DFT results

Q: What does rev-vdW-DF2//r²SCAN+rVV10 give for the reaction [C4H9S]* + HfCl4 → Cl* + [C4H9S]HfCl3 at a full inhibitor layer of butanethiol (bound by BuSH + OH* → C4H9S* + H2O; 5.2 per nm²) on amorphous InGaZnO4 with 6.9×10¹⁴ OH/cm² (1.16 nm² periodic slab model) (remark: not checked against measurements; one patch of a glass that a learned potential made; the separated products may be too high; the slab has a lower form)?
A: The ΔE, separated reactants → separated products is 0.37 eV.